LDA on r2SCAN+rVV10 geometries run on (001)-oriented ferroelectric PbTiO3 film (P4mm) sandwiched between short-circuited TiN(001) electrodes, 16 cation planes thick, ending in TiO2 below and PbO above, rock-salt TiN strained to fit the film, abrupt single-domain model, polarized toward the top interface (remark: the same calculation in HSE06 missed its lab check; the electrode is strained by up to 8.1%; sensitive to the k-mesh; carriers spilled into the film in r2SCAN+rVV10, so barriers and fields reflect a pinned band edge, not the interface) finished: electron Schottky barrier height with polarization pointing away from the interface = -0.06 eV, electron Schottky barrier height with polarization pointing toward the interface = -0.25 eV, hole injection barrier at the electrode from which the polarization points away = 1.68 eV, Φp (P pointing toward the interface) = 1.87 eV
PBEsol on r2SCAN+rVV10 geometries run on slab of Pca2_1 Hf0.5Zr0.5O2(111) in contact on both sides with the (111) surface of short-circuited molybdenum electrodes, 6 cation layers, ordered cation arrangement, mismatch taken up by straining the bcc Mo, abrupt interfaces, no domain walls, P = 0 taken at cubic fluorite (remark: the same calculation in HSE06 missed its lab check; the electrode is strained by up to 7.2%) finished: electron Schottky barrier height with polarization pointing away from the interface = 0.74 eV, electron Schottky barrier height with polarization pointing toward the interface = 0.99 eV, hole injection barrier at the electrode from which the polarization points away = 3.30 eV, Φp (P pointing toward the interface) = 3.05 eV
HSE06 band edges on the r2SCAN+rVV10 line-up run on shorted SrRuO3(001)/BaTiO3(001)/SrRuO3(001) MFM stack (tetragonal P4mm ferroelectric, SrO electrode termination), 21-cation-layer film, TiO2 termination, SrRuO3 (cubic perovskite) strained to the film lattice, abrupt monodomain model (remark: this method missed its lab check) finished: electron Schottky barrier height with polarization pointing away from the interface = 1.57 eV, electron Schottky barrier height with polarization pointing toward the interface = 0.71 eV, hole injection barrier at the electrode from which the polarization points away = 1.75 eV, Φp (P pointing toward the interface) = 2.61 eV
r2SCAN+rVV10 run on a shorted capacitor of tetragonal (P4mm) PbTiO3 (001) between Rh(001) electrodes, 17 cation planes thick, ending in TiO2, fcc Rh strained to fit the film, abrupt single-domain model (remark: the same calculation in HSE06 missed its lab check; carriers spilled into the film in r2SCAN+rVV10, so barriers and fields reflect a pinned band edge, not the interface) finished: electron Schottky barrier height with polarization pointing away from the interface = 0.67 eV, electron Schottky barrier height with polarization pointing toward the interface = -0.36 eV, hole injection barrier at the electrode from which the polarization points away = 1.32 eV, Φp (P pointing toward the interface) = 2.35 eV
PBEsol with a finer k-mesh on r2SCAN+rVV10 geometries run on shorted parallel-plate capacitor made of (0001)-oriented WZ GaN and (111)-oriented, titanium-terminated TiN electrodes, thickness 8 cation planes, B1-TiN strained in plane to the ferroelectric, atomically sharp interfaces, monodomain (remark: the same calculation in HSE06 missed its lab check; the electrode is strained by up to 6.6%; carriers spilled into the film in r2SCAN+rVV10, so barriers and fields reflect a pinned band edge, not the interface; in GaN, electron barriers came out too high and hole barriers too low) finished: electron Schottky barrier height with polarization pointing away from the interface = -0.11 eV, electron Schottky barrier height with polarization pointing toward the interface = 0.48 eV, hole injection barrier at the electrode from which the polarization points away = 2.01 eV, Φp (P pointing toward the interface) = 1.42 eV
r2SCAN+rVV10 run on a shorted capacitor of polar (Pca21) Hf0.5Zr0.5O2 (111) between N-ended MoN(0001) electrodes, 6 cation planes thick, ordered alloy, NiAs-type MoN strained to fit the film, abrupt single-domain model, polarization counted from cubic fluorite (remark: the same calculation in HSE06 missed its lab check; the electrode is strained by up to 5.4%; an electrode reconstructed) finished: electron Schottky barrier height with polarization pointing away from the interface = 3.09 eV, electron Schottky barrier height with polarization pointing toward the interface = 2.81 eV, hole injection barrier at the electrode from which the polarization points away = 1.48 eV, Φp (P pointing toward the interface) = 1.76 eV
PBEsol on r2SCAN+rVV10 geometries run on polar Pca2_1 HfO2(001) slab between the (0001) faces of two titanium electrodes shorted together, 8 cation layers thick, hcp Ti strained to match the film, abrupt interfaces, single domain, polarization relative to cubic fluorite (remark: the same calculation in HSE06 missed its lab check) finished: electron Schottky barrier height with polarization pointing away from the interface = 0.96 eV, electron Schottky barrier height with polarization pointing toward the interface = 0.72 eV, hole injection barrier at the electrode from which the polarization points away = 3.41 eV, Φp (P pointing toward the interface) = 3.65 eV
PBEsol on r2SCAN+rVV10 geometries run on a shorted capacitor of wurtzite GaN (0001) between Zr-ended ZrB2(0001) electrodes, 8 cation planes thick, AlB2-type ZrB2 strained to fit the film, abrupt single-domain model (remark: the same calculation in HSE06 missed its lab check; carriers spilled into the film in r2SCAN+rVV10, so barriers and fields reflect a pinned band edge, not the interface; in GaN, electron barriers came out too high and hole barriers too low) finished: electron Schottky barrier height with polarization pointing away from the interface = -1.01 eV, electron Schottky barrier height with polarization pointing toward the interface = 0.37 eV, hole injection barrier at the electrode from which the polarization points away = 2.89 eV, Φp (P pointing toward the interface) = 1.51 eV
TASK on r2SCAN+rVV10 geometries run on a shorted capacitor of tetragonal (P4mm) BaTiO3 (001) between Ag(001) electrodes, 16 cation planes thick, ending in TiO2 below and BaO above, fcc Ag strained to fit the film, abrupt single-domain model, polarized toward the top interface, reached by spontaneous reversal from the opposite polarity (remark: the same calculation in HSE06 missed its lab check; carriers spilled into the film in r2SCAN+rVV10, so barriers and fields reflect a pinned band edge, not the interface) finished: electron Schottky barrier height with polarization pointing away from the interface = -0.08 eV, electron Schottky barrier height with polarization pointing toward the interface = -0.06 eV, hole injection barrier at the electrode from which the polarization points away = 2.70 eV, Φp (P pointing toward the interface) = 2.69 eV
PBEsol on r2SCAN+rVV10 geometries run on shorted SrVO3(001)/BaTiO3(001)/SrVO3(001) MFM stack (tetragonal P4mm ferroelectric, SrO electrode termination), 17-cation-layer film, TiO2 termination, SrVO3 (cubic perovskite) strained to the film lattice, abrupt monodomain model (remark: the same calculation in HSE06 missed its lab check; sensitive to spin; carriers spilled into the film in r2SCAN+rVV10, so barriers and fields reflect a pinned band edge, not the interface) finished: electron Schottky barrier height with polarization pointing away from the interface = 0.28 eV, electron Schottky barrier height with polarization pointing toward the interface = -0.26 eV, hole injection barrier at the electrode from which the polarization points away = 1.53 eV, Φp (P pointing toward the interface) = 2.07 eV
r2SCAN+rVV10 run on ferroelectric t-BaTiO3(001) (P4mm) between (001)-oriented aluminum plates with no voltage across them, 17 cation planes thick, ending in BaO, fcc Al strained to fit the film, abrupt single-domain model (remark: the same calculation in HSE06 missed its lab check; an electrode reconstructed; sensitive to spin; carriers spilled into the film in r2SCAN+rVV10, so barriers and fields reflect a pinned band edge, not the interface; rough, as the potential in the film isn't linear) finished: electron Schottky barrier height with polarization pointing away from the interface = -0.38 eV, electron Schottky barrier height with polarization pointing toward the interface = -0.40 eV, hole injection barrier at the electrode from which the polarization points away = 2.56 eV, Φp (P pointing toward the interface) = 2.57 eV
RPBE on r2SCAN+rVV10 geometries run on shorted SrIrO3(001)/PbTiO3(001)/SrIrO3(001) MFM stack (tetragonal P4mm ferroelectric, SrO electrode termination), 17-cation-layer film, TiO2 termination, SrIrO3 (cubic perovskite) strained to the film lattice, abrupt monodomain model (remark: the same calculation in HSE06 missed its lab check; carriers spilled into the film in r2SCAN+rVV10, so barriers and fields reflect a pinned band edge, not the interface) finished: electron Schottky barrier height with polarization pointing away from the interface = 1.12 eV, electron Schottky barrier height with polarization pointing toward the interface = -0.18 eV, hole injection barrier at the electrode from which the polarization points away = 0.57 eV, Φp (P pointing toward the interface) = 1.86 eV